Q: What does AM05 give for Mn-site Au in tetragonal perovskite MnKF₃ in I4/mcm (1 out of 8)?
A: The net spin moment of the cell is 4 μB and the largest spin moment on one atom is 4.528 μB.

Q: What does DFT (r2SCAN) give for AlB2-type NbB₂?
A: The lattice constant a is 3.103 Å and the lattice constant c is 3.319 Å.
In the lab, NbB2 (P6/mmm) shows a = 3.086, c = 3.318 Å (AlB2 type).

Q: What does mBEEF give for Y-site Lu in PdIrY₂C in P4/mmm (1 out of 12)?
A: The density of states within about 0.4 eV of the Fermi level is 0.393 states/eV per atom.

Q: What does MS1 give for a neutral La vacancy in LaPSe in Pnma (24-atom cell, from the pure elements) (remark: doubtful: it includes the strain energy of another functional's geometry)?
A: The defect formation energy is 7.3 eV.

Task: estimate the DFT (r2SCAN) result for a neutral vacant Sc site (4-fold site) in Sc₃Si₂ in P4/mbm (supercell size: 30 atoms).
Answer: mean outward shift of the defect site's first shell of neighbours 0.104 Å and largest shift of a host atom 0.112 Å

Q: What does hybrid DFT (HSE06) give for AlMnY₃S₇ in P6₃?
A: The net spin moment of the cell is 10 μB and the largest spin moment on one atom is 4.458 μB.

Task: estimate the hybrid DFT (HSE06) result for the (010) surface plane of MoNbTaP₃ in Amm2 (6.5 Å thick film) (remark: doubtful: the cells may differ in a second way, such as a distortion that only some of them made, so their differences needn't come from the stated change).
Answer: density of states within about 0.2 eV of the Fermi level 0.436 states/eV per atom

Task: estimate the PET-OMat-S (machine-learned potential) result for PdCo in P6̄m2.
Answer: volume 13 Å³ per atom

Q: What does hybrid DFT (HSE06) give for the (100) surface plane of RhTaSi in Pnma (9.5 Å thick film) (remark: doubtful: it includes the strain energy of another functional's geometry)?
A: The surface energy is 3.3 J/m².

Task: estimate the r²SCAN+rVV10 result for Al-site Hg in AlCoMn₂ in F4̄3m (1 out of 8) (remark: doubtful: the run may have ended in a false, metastable or unconverged electronic or spin state).
Answer: substitution energy 1.9 eV

Task: estimate the r²SCAN+rVV10 result for Ge-site Ag in thortveitite-type In₂Ge₂O₇ in C2/m (1 out of 6).
Answer: calculated gap between filled and empty levels 0.443 eV

Q: What does hybrid DFT (HSE06) give for a (110) film of MgRu2Al3 (about 9 Å thick (on the ordered crystal's own axes), with In for the outermost Al)?
A: The work function is 4.3 eV.

Task: estimate the DFT (r2SCAN) result for the (001) surface of Y4PdNi in C2/c (7.7 Å film).
Answer: density of states within about 0.2 eV of the Fermi level 1.141 states/eV per atom

Task: estimate the DFT (LDA) result for Au substituting for Ir (site 4 of 4) in monoclinic BaIrO3 in C2/m (1 in 6) (remark: doubtful: the smearing may have much effect on the result).
Answer: net spin moment of the cell 0.001 μB and largest spin moment on one atom 0.000 μB

Task: estimate the HSE12 result for the (100) surface plane of La₂Mg₅Ca in I4/mmm (12.4 Å thick film).
Answer: density of states within about 0.2 eV of the Fermi level 0.607 states/eV per atom

Q: What does HISS give for a neutral P antisite on the As site (site 1 of 2) in ordered GaP₀.₇₅As₀.₂₅ in R3m (supercell size: 48 atoms)?
A: The calculated widest gap near the Fermi level is 2.310 eV and the calculated gap between filled and empty levels is 2.310 eV.
As measured, GaP0.75As0.25 (alloy, F-43m) has a band gap of 2.12 eV (300 K, indirect, single-crystal epitaxial film, optical measurement).